First-principles data

Pbca HfO₂ doped with 6.25% Sc on the cation sublattice, with 1.56% charge-compensating plus 3.12% uncompensated vacancies on the O sublattice (zero pressure, one Hf₃₀Sc₂O₆₁ SQS) was studied in GGA-PBEsol (remark: not checked against measurements), where its calculated band-gap energy (counting any defect levels) equals 1.23 eV.
A Ga atom (bonded to 6 O at 1.90 to 2.20 Å) in amorphous GaZnO_x (Ga/Zn = 2/1) (quenched sample no. 2, free of defects) was studied in r²SCAN with semicore states (remark: such values missed their lab check; a learned potential made the glass), where its ⁷¹Ga quadrupolar coupling constant C_Q equals -19.4 MHz.